Computed values

When Cd on Ga's site in GaAl3P4 in P-43m (an ordered alloy) is calculated with r2SCAN with HSE06 band edges (remark: a charge may not be stable; this method missed its lab check), the (+/0) defect level above the top of the valence band is 0.15 eV, the (+/0) defect level below the bottom of the conduction band is 2.16 eV, the (0/−) defect level above the top of the valence band is 0.24 eV and the (0/−) defect level below the bottom of the conduction band is 2.07 eV. When an O atom (bonded to 2 Ga and 1 Zn; 3.99 Å from the defect) at an O vacancy (charge +2; the missing O was bonded to 2 Ga and 2 Zn; nearest metals Ga at 1.8 Å, Ga at 2.0 Å, Zn at 2.1 Å, Zn at 2.6 Å and Zn at 3.4 Å) in amorphous Ga-Zn oxide (Ga:Zn = 1:1) is calculated with LAK on r2SCAN geometries (remark: such values missed their lab check; a learned potential made the glass), the C_Q(¹⁷O) is 5.37 MHz. When Ag-site V impurity at the edge dislocation (b = 1/2⟨110⟩) in cubic Ag in Fm-3m, no. 225 (Burgers vector 1/2⟨110⟩, line along ⟨112⟩, glide plane (111), one defect per 9.9 Å of line) is calculated with PBEsol, the nearest-neighbor distance of V at the dislocation core is 2.77 angstrom, the Löwdin Q(V), core site is 0.14 e, the Hirshfeld moment on the V atom at the dislocation core is 2.46 Bohr magnetons, the distance r from the core center, most stable site is 6.3 angstrom and the percentage excess in Voronoi volume at its preferred site in the pristine core is -1.3 %. We ran DD-r2SCAN on the hydrogen–phosphorus complex (H_{i}–P_{Si}) in alpha-quartz SiO2 (net spin 1 μB at charge -1 and 0 μB at charge -2, in a metastable form at charge -2) (remark: one charge is never the lowest (negative U); a lower electronic state was found; the pair isn't bound at some charges; such values missed their lab check) and found that its energy released on relaxing charge state -1 from the equilibrium geometry of charge state -2 to its own is 2.81 eV and its energy released on relaxing charge state -2 from the equilibrium geometry of charge state -1 to its own is 2.47 eV.